Calculated properties

A surface Si atom (bonded to 6 Ni, and to Nb of the adsorbate; 1.5 Å below the adsorbate-free surface's top heavy atom) beside reacted NbCl5 (split into Cl3Nb (on Ni and Si), Cl (on Si) and Cl (on Ni and Si)) on NiSi(010) (clean surface, Pnma indexing, b = shortest axis) (surface coverage 0.89 nm⁻²) was studied in r2SCAN+rVV10 (remark: the thin slab distorts; the surface is metastable, as it has a lower form; other products may be lower), where its min. Si-Ni bond distance equals 2.28 Å, its longest Si-Ni bond distance equals 2.62 Å and its length of the Si-Nb bond to the adsorbed species equals 2.49 Å.